Calculated properties

Calculations on tetragonal HfTi4N5 (No. 139) (under uniaxial strain of +1.5% in the [110] direction) with DFT-PBEsol yield a near-Fermi-level density of states (DOS, window half-width ≈ 0.2 eV) of 0.414 states/eV per atom, a strain energy of 3.823 meV atom⁻¹ and a uniaxial stress σ (positive in tension) of 7.929 GPa.
With DFT-HSE06, we obtain for χ-WCo3 ((0001)-plane biaxial strain: +2.4%, cell clamped out of plane) a computed band gap Eg of 0.00 eV.